Computed values

Ge(110):H (1 H per top Ge), etch step (*Ge)(*GeH)2Ge(NH2) + HCl(g) → (*Ge)(*GeH)GeCl(NH2) + *GeH2 (HCl breaking the Ge-Ge chain bond), cell area 1.36 nm² by r²SCAN+rVV10 (remark: so low a frequency is only rough) → lower bound on the transition state's imaginary frequency 196 cm-1
monoclinic HfO2(001) hydroxylated to 7.6 bridging OH/nm², reaction O-H* + O-SiH(NMe2)2* → (O)2SiH(NMe2)* + HNMe2 (later ligand exchange; following O-H* + SiH(NMe2)3 → O-SiH(NMe2)2* + HNMe2; the grafted Si is bonded to one O of the surface), cell area 1.06 nm² by r²SCAN+rVV10 (remark: so low a frequency is only rough) → lower bound on the transition state's imaginary frequency 66 cm-1
hydroxylated α-Al2O3(0001), with 15.3 bridging OH per nm², reaction O-H* + (O)2Ta(NMe2)3* → (O)3Ta(NMe2)2* + HNMe2 (later ligand exchange; following O-H* + Ta(NMe2)5 → O-Ta(NMe2)4* + HNMe2 and then O-H* + O-Ta(NMe2)4* → (O)2Ta(NMe2)3* + HNMe2; the grafted Ta is bonded to two O and one OH of the surface), cell area 1.37 nm² by r²SCAN+rVV10 (remark: so low a frequency is only rough) → lower bound on the transition state's imaginary frequency 164 cm-1
hydroxylated (101) face of α-cristobalite (SiO2) bearing 4.9 Q³ silanols per nm², etch step (*NH)SiF2(CH3) + HCl(g) → *NH2 + SiClF2(CH3)(g) (HCl breaking the last Si-N back bond), cell area 1.63 nm² by r²SCAN+rVV10 (remark: the saddle covers only a later part of the step; so low a frequency is only rough) → lower bound on the transition state's imaginary frequency 62 cm-1